Compound, Case, Method, Shortest bond from adsorbate Cl to surface W [Å]
Cl2 adsorbate on the clean (110) surface of tungsten, "coverage 0.88 per nm², reacted: split into 2 × Cl (on W), 1 Cl-Cl bond opened", rev-vdW-DF2, 2.49